A C atom (bonded to 3 H and Al; one of 2 alike) of intact adsorbed AlMe2Cl on α-cristobalite SiO2(101) slab terminated by 2.4 Me3SiO and 2.4 OH groups per nm² of surface (coverage 0.61 per nm²) was studied in r²SCAN ΔSCF on r²SCAN+rVV10 geometries (remark: not checked against measurements; one of several forms of this termination), where its core-level C 1s binding-energy shift (relative to C bonded to 3 H and Al in gaseous AlMe2Cl) equals -1.87 eV, its initial-state part of the C 1s shift (relative to C bonded to 3 H and Al in gaseous AlMe2Cl) equals -1.00 eV and its final-state (screening) part of the C 1s shift (relative to C bonded to 3 H and Al in gaseous AlMe2Cl) equals -0.87 eV.